Formula & Symmetry & Case & Method & Formation energy from the elements [eV/atom] \\
\hline
InSiS3 & P-31m & two-dimensional crystal, 1 layer & r²SCAN+D3(BJ) & -0.74 \\
La2Au3GaAl4 & P-4m2 & - & DFT-r2SCAN & -0.80 \\